{"formula": "cleavage of the Si(OH)3–H bond in gas-phase SiH(OH)3", "xc": "PBE0-D3(BJ)//ωB97X-D3(BJ)", "remark": "not checked against measurements", "bond dissociation energy at 0 K [eV]": 3.90}
{"formula": "the gas-phase dissociation c-C5HF7 → C5HF6 (SMILES F[C]1C(F)=CC(F)(F)C1(F)F) + F", "case": "parent molecule: 1,3,3,4,4,5,5-heptafluorocyclopentene", "xc": "r2SCAN-D4//ωB97X-D3(BJ)", "remark": "not checked against measurements", "bond dissociation energy at 0 K [eV]": 4.28}
{"formula": "cleavage of the Sn(NH2)–Cl bond in gas-phase SnCl(NH2)", "xc": "r2SCAN-D4//ωB97X-D3(BJ)", "remark": "not checked against measurements", "bond dissociation energy at 0 K [eV]": 4.13}
{"formula": "cleavage of the SiH(SH)–H bond in gas-phase SiH2(SH)", "xc": "CCSD(T)//ωB97X-D3(BJ)", "remark": "not checked against measurements", "bond dissociation energy at 0 K [eV]": 2.27}
{"formula": "the gas-phase dissociation SnCl3(OMe) → SnCl3 + OCH3", "xc": "r2SCAN-D4//ωB97X-D3(BJ)", "remark": "not checked against measurements", "bond dissociation energy at 0 K [eV]": 2.78}
{"formula": "cleavage of the PtF2–O bond in gas-phase PtOF2", "xc": "ωB97M-V//ωB97X-D3(BJ)", "remark": "not checked against measurements", "bond dissociation energy at 0 K [eV]": 2.26}
{"formula": "gas-phase dissociation GeH3Et → GeH2Et + H", "xc": "r2SCAN-D4//ωB97X-D3(BJ)", "remark": "not checked against measurements", "bond dissociation energy at 0 K [eV]": 3.47}
{"formula": "cleavage of the NbO2–OH bond in gas-phase NbO2(OH)", "xc": "CCSD(T)//ωB97X-D3(BJ)", "remark": "not checked against measurements; some of this molecule's thresholds have a large triples correction", "bond dissociation energy at 0 K [eV]": 4.91}
{"formula": "the gas-phase dissociation SiMe → Si + CH3", "xc": "CCSD(T)//ωB97X-D3(BJ)", "remark": "not checked against measurements", "bond dissociation energy at 0 K [eV]": 2.93}
{"formula": "cleavage of the WCl3–O bond in gas-phase WOCl3", "xc": "ωB97M-V//ωB97X-D3(BJ)", "remark": "not checked against measurements", "bond dissociation energy at 0 K [eV]": 6.86}
{"formula": "cleavage of the SiBr2I–Br bond in gas-phase SiBr3I", "xc": "PBE0-D3(BJ)//ωB97X-D3(BJ)", "remark": "not checked against measurements", "bond dissociation energy at 0 K [eV]": 3.62}
{"formula": "the gas-phase dissociation MoCl4(NEt2) → MoCl4 + NEt2", "xc": "PBE0-D3(BJ)//ωB97X-D3(BJ)", "remark": "not checked against measurements", "bond dissociation energy at 0 K [eV]": 1.80}
{"formula": "cleavage of the SnF3–OH bond in gas-phase SnF3(OH)", "xc": "CCSD(T)//ωB97X-D3(BJ)", "remark": "not checked against measurements", "bond dissociation energy at 0 K [eV]": 3.78}
{"formula": "cleavage of the CoCl2–F bond in gas-phase CoFCl2", "xc": "r2SCAN-D4//ωB97X-D3(BJ)", "remark": "not checked against measurements", "bond dissociation energy at 0 K [eV]": 3.48}
{"formula": "gas-phase dissociation Ta(NMe2)3 → Ta(NMe2)2 + NMe2", "xc": "r2SCAN-D4//ωB97X-D3(BJ)", "remark": "not checked against measurements", "bond dissociation energy at 0 K [eV]": 3.66}
{"formula": "cleavage of the TaClBr3–Br bond in gas-phase TaClBr4", "xc": "r2SCAN-D4//ωB97X-D3(BJ)", "remark": "not checked against measurements", "bond dissociation energy at 0 K [eV]": 3.03}
{"formula": "the gas-phase dissociation SeH(NHMe) → SeH + NHMe", "xc": "ωB97M-V//ωB97X-D3(BJ)", "remark": "not checked against measurements", "bond dissociation energy at 0 K [eV]": 2.15}
{"formula": "gas-phase dissociation tmeda → (CH3)2NCHCH2N(CH3)2 + H", "case": "parent molecule: tetramethylethylenediamine", "xc": "r2SCAN-D4//ωB97X-D3(BJ)", "remark": "not checked against measurements", "bond dissociation energy at 0 K [eV]": 3.55}
{"formula": "cleavage of the HfCl(OH)–Cl bond in gas-phase HfCl2(OH)", "xc": "CCSD(T)//ωB97X-D3(BJ)", "remark": "not checked against measurements; the spin-orbit correction may lower a closed shell slightly too much", "bond dissociation energy at 0 K [eV]": 4.99}
{"formula": "the gas-phase dissociation BBr3(thf) → BBr3 + THF", "case": "thf: tetrahydrofuran", "xc": "r2SCAN-D4//ωB97X-D3(BJ)", "remark": "not checked against measurements", "bond dissociation energy at 0 K [eV]": 0.75}
{"formula": "gas-phase dissociation SnH3Et → SnH3 + C2H5", "xc": "ωB97M-V//ωB97X-D3(BJ)", "remark": "not checked against measurements", "bond dissociation energy at 0 K [eV]": 2.72}
{"formula": "gas-phase dissociation Ru(Me-amd)2(CO)2 → Ru(Me-amd)(CO)2 + Me-amd", "case": "Me-amd: N,N'-dimethylacetamidinato", "xc": "B2GP-PLYP-D3(BJ)//ωB97X-D3(BJ)", "remark": "not checked against measurements", "bond dissociation energy at 0 K [eV]": 3.31}
{"formula": "the gas-phase dissociation SnCl3(NCO) → SnCl2(NCO) + Cl", "xc": "B2GP-PLYP-D3(BJ)//ωB97X-D3(BJ)", "remark": "not checked against measurements", "bond dissociation energy at 0 K [eV]": 3.53}
{"formula": "BiF → Bi + F (gas phase)", "xc": "PBE0-D3(BJ)//ωB97X-D3(BJ)", "remark": "not checked against measurements", "bond dissociation energy at 0 K [eV]": 3.86}
{"formula": "the gas-phase dissociation AlH3(NCMe) → AlH3 + MeCN", "case": "NCMe: acetonitrile", "xc": "PBE0-D3(BJ)//ωB97X-D3(BJ)", "remark": "not checked against measurements", "bond dissociation energy at 0 K [eV]": 0.92}
{"formula": "the gas-phase dissociation RhCp(C2H4) → RhCp + C2H4", "xc": "ωB97M-V//ωB97X-D3(BJ)", "remark": "not checked against measurements", "bond dissociation energy at 0 K [eV]": 1.66}
{"formula": "the gas-phase dissociation ZnCl(NEtMe) → Zn(NEtMe) + Cl", "xc": "CCSD(T)//ωB97X-D3(BJ)", "remark": "not checked against measurements", "bond dissociation energy at 0 K [eV]": 4.69}
{"formula": "gas-phase dissociation IrMe3 → IrMe2 + CH3", "xc": "B2GP-PLYP-D3(BJ)//ωB97X-D3(BJ)", "remark": "not checked against measurements", "bond dissociation energy at 0 K [eV]": 2.71}
{"formula": "gas-phase dissociation AlMe2(CH2SiMe3) → AlMe2 + CH2SiMe3", "xc": "r2SCAN-D4//ωB97X-D3(BJ)", "remark": "not checked against measurements", "bond dissociation energy at 0 K [eV]": 3.34}
{"formula": "gas-phase dissociation SnMe3(OPh) → SnMe3 + OPh", "xc": "ωB97M-V//ωB97X-D3(BJ)", "remark": "not checked against measurements", "bond dissociation energy at 0 K [eV]": 2.95}
{"formula": "cleavage of the Ni(O2CH)–O2CH bond in gas-phase Ni(O2CH)2", "xc": "B2GP-PLYP-D3(BJ)//ωB97X-D3(BJ)", "remark": "not checked against measurements; a ground state's spin is unsure", "bond dissociation energy at 0 K [eV]": 3.91}
{"formula": "cleavage of the CoBr(CO)–CO bond in gas-phase CoBr(CO)2", "xc": "ωB97M-V//ωB97X-D3(BJ)", "remark": "not checked against measurements", "bond dissociation energy at 0 K [eV]": 0.85}